r2SCAN+rVV10 run on short-circuited ZrB2(0001)/Al0.75Y0.25N(0001)/ZrB2(0001) capacitor with a wurtzite film and Zr-terminated electrodes, 8 cation layers, chemically ordered alloy with zigzag chains of the minority cation, AlB2-structured ZrB2 strained to fit the film, sharp single-domain model, layers numbered in the direction of the polarization (remark: not checked against measurements; the electrode is strained by up to 5.6%) finished: average Bader charge of the cations in cation plane 7 = 2.28 e, average Bader charge of the cations in cation plane 8 = 1.46 e
r2SCAN+rVV10 run on orthorhombic (Pca2_1) HfO2(001) ferroelectric capacitor with W(110) electrodes at zero bias, 8 cation planes thick, bcc W strained to fit the film, abrupt single-domain model, polarization counted from cubic fluorite, with 1/2 O removed and 1/2 N added for each outermost cation at its top interface, polarized toward the top interface, planes counted from the interface that the polarization points away from (remark: not checked against measurements) finished: average Bader charge of the cations in cation plane 7 = 2.64 e, average Bader charge of the cations in cation plane 8 = 2.24 e
r2SCAN+rVV10 run on Ir(111)/w-Al0.67Sc0.33N(0001)/Ir(111) capacitor in short circuit, 8 cation planes thick, ordered alloy with zigzag chains of the rarer cation, fcc Ir strained to fit the film, abrupt single-domain model, polarized from bottom to top, with one N vacancy in the outermost layer at the bottom interface, one per 55 Å², neutral cell, planes counted from the interface that the polarization points away from (remark: not checked against measurements) finished: average Bader charge of the cations in cation plane 7 = 2.22 e, average Bader charge of the cations in cation plane 8 = 2.17 e
r2SCAN+rVV10 run on Pt(111)/w-Al0.67Sc0.33N(0001)/Pt(111) capacitor in short circuit, 8 cation planes thick, ordered alloy with zigzag chains of the rarer cation, fcc Pt strained to fit the film, abrupt single-domain model, with Hf in place of all the outermost cations at its top interface, polarized away from the top interface, planes counted from the interface that the polarization points away from (remark: not checked against measurements) finished: average Bader charge of the cations in cation plane 7 = 2.23 e, average Bader charge of the cations in cation plane 8 = 2.19 e
r2SCAN+rVV10 run on Co(0001)/w-Al0.86Sc0.14N(0001)/Co(0001) junction in short circuit, 8 cation planes thick, ordered alloy with zigzag chains of the rarer cation, hcp Co strained to fit the film, abrupt single-domain model, planes counted from the interface that the polarization points away from (remark: not checked against measurements; an electrode reconstructed) finished: average Bader charge of the cations in cation plane 7 = 2.33 e, average Bader charge of the cations in cation plane 8 = 2.21 e
r2SCAN+rVV10 run on short-circuited TiN(111)/wz-Al0.67Sc0.33N(0001)/TiN(111) heterostructure with each electrode terminated by its Ti plane, 8 cation planes thick, ordered alloy with zigzag chains of the rarer cation, rock-salt TiN strained to fit the film, single domain, with Ga in place of all the outermost cations at its top interface, polarized toward the top interface, planes counted from the interface that the polarization points away from (remark: not checked against measurements; the electrode is strained by up to 5.6%; an interface reacted) finished: average Bader charge of the cations in cation plane 7 = 2.15 e, average Bader charge of the cations in cation plane 8 = 0.24 e
r2SCAN+rVV10 run on orthorhombic (Pca2_1) Hf0.5Zr0.5O2(001) ferroelectric capacitor with Mo(110) electrodes at zero bias, 8 cation planes thick, ordered alloy, bcc Mo strained to fit the film, single domain, polarization counted from cubic fluorite, with In in place of all the outermost cations and 1/2 O removed for each outermost cation at its top interface, polarized away from the top interface, planes counted from the interface that the polarization points away from (remark: not checked against measurements; an interface reacted) finished: average Bader charge of the cations in cation plane 7 = 2.66 e, average Bader charge of the cations in cation plane 8 = 2.35 e
r2SCAN+rVV10 run on MFM capacitor at 0 V (ferroelectric: tetragonal P4mm PbZr0.5Ti0.5O3 (001), both electrodes: Cu (001)), 16 cation planes thick, ending in (Zr,Ti)O2 below and PbO above, ordered alloy, fcc Cu strained to fit the film, single domain, polarized toward the top interface, planes counted from the interface that the polarization points away from (remark: not checked against measurements) finished: average Bader charge of the cations in cation plane 7 = 2.46 e, average Bader charge of the cations in cation plane 8 = 1.40 e, average Bader charge of the cations in cation plane 9 = 2.46 e, average Bader charge of the cations in cation plane 10 = 1.40 e, average Bader charge of the cations in cation plane 11 = 2.46 e, average Bader charge of the cations in cation plane 12 = 1.40 e